First-principles data

## CaRh2O4 in P4122
r²SCAN results
magnetic moment: 0.00 Bohr magnetons per atom